Simulation summary

NiPt2Ge4 (space group R-3m); DFT-r2SCAN; ΔH_f: -0.29 eV/atom